First-principles data

[DFT-PBEsol] Ba2 Ni1 Zn1 (space group R3m, No. 160), (11-20) face, 6.5 Å film: calculated bandgap = 0.00 eV
[HISS] La4 P1 Pd1 S1 Se1 (space group P2/m, No. 10): B0 = 74 GPa
[hybrid DFT (HSE06)] As4 Si1 Sn1 Zn2 (space group I-42m, No. 121), Si_i[0] center, 32-atom cell (remark: doubtful): net spin magnetisation per cell = 0.250 μ_B, largest on-site spin moment = 0.028 μ_B
[r2SCAN+D3(BJ)] In3Ga5Se4S4 (space group P1), P substituting for S (site 2 of 4), 1 in 8 (remark: doubtful: the moment doesn't fit the electron count, so bands are partly filled on this k-mesh): net spin magnetisation per cell = 0.778 μ_B, largest on-site spin moment = 0.175 μ_B
[DFT-PBEsol] Bi2 Ca2 S1 Sr2 (space group I4/mmm, No. 139), (100) face, 5.2 Å film: electron affinity (EA) = 2.34 eV
[r2SCAN+SOC] Au2 Cu13 (space group P-1, No. 2), Ag_Au center, 1 in 4: density of states N(E) averaged over approximately EF ± 0.4 eV = 0.285 states/eV per atom
[SOGGA11] Co1 Cu1 Pd1 Pt1 (space group P4mm, No. 99), Ni_Co center, 1 in 8: density of states N(E) averaged over approximately EF ± 0.4 eV = 0.995 states/eV per atom, spin polarization ratio near the Fermi energy = -47.93 %, largest on-site spin moment = 1.972 μ_B
[r2SCAN+SOC] Ta4WSe10 (space group Cm): calculated bandgap = 0.00 eV